First-principles data

formula & case & theory & minimum center–ligand bond length r(Ti–Cl) [Å] & longest center-to-ligand Ti–Cl distance [Å] & center–ligand internuclear distance R(Ti–C) [Å] & Ti–N separation [Å] & θ$_{min}$(C–Ti–Cl) [°] & largest C–Ti–Cl bond angle [°] \\
\hline
gaseous TiCl3(dmp) & name: trichloro(3-dimethylaminopropyl)titanium & ωB97X-D3(BJ) & 2.208 & 2.236 & 2.081 & 2.288 & 89 & 128 \\